Computed values

Calculations on Ge on Al's site next to Ge on Al's site in α-Al2O3 [R-3c] (charge -1, spin 1/2, about C1 symmetry) with DD-PBE0 on HSE06 geometries (remark: this charge is never the stable one) yield a net spin on all the Al atoms of 0.01 electrons, a net spin on all the Ge atoms of 0.41 electrons and a net spin on all the O atoms of 0.58 electrons.
With DD-PBE0 on HSE06 geometries, we obtain for O on N's site next to S on N's site in wurtzite AlN [P63mc] (charge +1, spin 1/2, about C1 symmetry) (remark: this charge is never the stable one) a net spin on all the Al atoms of 0.62 electrons, a net spin on all the N atoms of 0.29 electrons, a net spin on all the O atoms of 0.09 electrons and a net spin on all the S atoms of 0.00 electrons.